DFT results

* FeInGaSe4 in I-4: PET-OMat-S (machine-learned potential) energy relative to the composition-weighted average of FeIn2Se4 and FeGa2Se4 in their I-42m forms 0.264 meV/atom